hydroxylated α-quartz SiO2(0001) (9.7 geminal silanols/nm²), etch step (*O)2SiF2 + CF2(g) → (*O)SiF2-CF2-*O (CF2 inserting into the Si-O back bond), simulation box with 1.44 nm² in-plane area by r2SCAN+rVV10 (remark: this method missed its lab check on barriers; a higher saddle may lie on the way) -> E_a (from the adsorbed state) 1.09 eV, barrier height relative to the separated reactants 0.58 eV, E_a,rev 1.00 eV